r2SCAN+rVV10//rev-vdW-DF2 gives the reaction Ru(CO)3* → Ru(CO)2* + CO* on Ru(10-11) (remark: the same calculation in rev-vdW-DF2 missed its lab check; a ligand is bound by another atom than usual; the barrier may be too low, as DFT didn't follow the whole path; an earlier saddle may be higher) a forward activation barrier from the adsorbed reactant of 0.02 eV.